formula	symmetry	case	method	remark	result
Y2MgTe4	P-6m2	biaxial ε_∥ = -1%, (0001) plane	DFT-r2SCAN	-	mean electron mass 0.94 m_e
CuNi	I41/amd	(001) biaxial strain, ε_∥ = +2.25%, ε_⊥ = 0	WC	doubtful: it includes the strain energy of another functional's geometry	energy relative to the unstrained cell 30.71 meV/atom
Zn2CoO3	Cmc21	FM state	revTPSS	-	largest spin moment on one atom 2.555 μB
Sn2CdMgO4	Pm	4 GPa	PBE+D3(BJ)	-	longest distance from Cd to its first shell of neighbours 2.354 Å; change in volume -6.795 %